Simulation summary

Within r²SCAN, SrLi2GeS2Se2 (C2) ((001) plane strained biaxially by +2%) is found to have a unit cell dimension a of 10.59 Å, a lattice constant b of 6.863 Å, a c lattice constant of 6.731 Å, a mass per unit volume of 3.530 g/cm3, a mean nearest-neighbour distance of 2.442 Å and a shortest center-to-vertex distance in the Sr coordination polyhedron of 3.159 Å. Within HSE, chalcopyrite copper gallium disulfide (I-42d) is found to have a unit cell dimension a of 5.365 Å, a c lattice constant of 10.53 Å, a mass per unit volume of 4.324 g/cm3, a mean nearest-neighbour distance of 2.301 Å and a mean S–neighbor distance (4 nearest neighbors) of 2.309 Å. In the lab, CuGaS2 (I-42d) shows a = 5.35 Å (chalcopyrite, 300 K) and a density of 4.35 g/cm³ (gallite, calculated from X-ray cell). Within r²SCAN, AlB2N3 (P3m1) (at 10 GPa) is found to have a unit cell dimension a of 2.721 Å, a c lattice constant of 6.703 Å, a mass per unit volume of 3.502 g/cm3, a mean nearest-neighbour distance of 1.579 Å, a shortest center-to-vertex distance in the B coordination polyhedron of 1.510 Å and a longest B–neighbour distance in the first coordination sphere of 1.656 Å. Within r²SCAN, Ge2SiC (Pmm2) ((001) plane strained biaxially by -1.5%) (remark: doubtful: the k-mesh, or the interpolation on it, may be too coarse) is found to have a unit cell dimension a of 3.150 Å, a lattice constant b of 3.710 Å, a c lattice constant of 5.347 Å, a mass per unit volume of 4.926 g/cm3, a mean nearest-neighbour distance of 2.053 Å and a shortest center-to-vertex distance in the Si coordination polyhedron of 1.888 Å. HfTa2N (P4/nmm) (at 2 GPa) was studied in r²SCAN, where its unit cell dimension a equals 3.280 Å, its c lattice constant equals 11.13 Å, its mass per unit volume equals 15.37 g/cm3, its mean nearest-neighbour distance equals 2.305 Å, its shortest center-to-vertex distance in the N coordination polyhedron equals 2.127 Å and its longest N–neighbour distance in the first coordination sphere equals 2.320 Å. YPt (Cmcm) was studied in r²SCAN, where its unit cell dimension a equals 3.786 Å, its lattice constant b equals 10.53 Å, its c lattice constant equals 4.443 Å, its mass per unit volume equals 10.65 g/cm3 and its mean nearest-neighbour distance equals 2.884 Å. MgIr2Ga (P4/mmm) was studied in r²SCAN, where its unit cell dimension a equals 4.286 Å, its c lattice constant equals 3.059 Å, its mass per unit volume equals 14.14 g/cm3, its mean nearest-neighbour distance equals 2.633 Å, its shortest center-to-vertex distance in the Mg coordination polyhedron equals 2.633 Å and its longest Mg–neighbour distance in the first coordination sphere equals 2.633 Å. silver aluminum diselenide (P-4m2) ((001) plane strained biaxially by -0.75%) was studied in r²SCAN, where its unit cell dimension a equals 3.909 Å, its c lattice constant equals 6.385 Å, its mass per unit volume equals 4.984 g/cm3, its mean nearest-neighbour distance equals 2.467 Å, its shortest center-to-vertex distance in the Al coordination polyhedron equals 2.407 Å and its longest Al–neighbour distance in the first coordination sphere equals 2.407 Å. In experiments on unstrained AgAlSe2 (chalcopyrite, I-42d), the density is 5.07 g/cm³ (X-ray). Within GGA-PBEsol, NiGaO3 (P63/mmc) ((11-20) plane strained biaxially by -1%) is found to have a unit cell dimension a of 3.119 Å, a c lattice constant of 11.48 Å, a mass per unit volume of 5.998 g/cm3, a mean nearest-neighbour distance of 1.909 Å, a shortest center-to-vertex distance in the O coordination polyhedron of 1.809 Å and a longest O–neighbour distance in the first coordination sphere of 2.018 Å. Within r²SCAN, Pd7Ni (Fm-3m) is found to have a unit cell dimension a of 7.746 Å, a mass per unit volume of 11.48 g/cm3 and a mean nearest-neighbour distance of 2.739 Å. Cd2Sn2As2BiSb (C2) (uniaxial [100] strain of +1.2%) was studied in r²SCAN, where its unit cell dimension a equals 14.38 Å, its lattice constant b equals 6.264 Å, its c lattice constant equals 6.450 Å, its mass per unit volume equals 6.055 g/cm3, its mean nearest-neighbour distance equals 2.715 Å and its shortest center-to-vertex distance in the Bi coordination polyhedron equals 2.891 Å. Within r²SCAN, ZrNiCuAl (F-43m) is found to have a unit cell dimension a of 6.139 Å, a mass per unit volume of 6.902 g/cm3, a mean nearest-neighbour distance of 2.658 Å, a shortest center-to-vertex distance in the Cu coordination polyhedron of 2.658 Å and a longest Cu–neighbour distance in the first coordination sphere of 2.658 Å.